Computed values

rev-vdW-DF2 run on SiH2CH3 adsorbed on Si-terminated MnP-type RhSi(011) (axes b < a < c) precovered with 4.4 CH2CHCH2 per nm², surface cell area 1.58 nm² finished: shortest interfacial Si–Rh bond, adsorbate Si to surface Rh = 2.35 Å, shortest interfacial H–Rh bond, adsorbate H to surface Rh = 1.71 Å, C–H bond length in the adsorbate = 1.10 Å, C–Si bond length in the adsorbate = 1.89 Å, largest Si-H bond length inside the adsorbate = 1.76 Å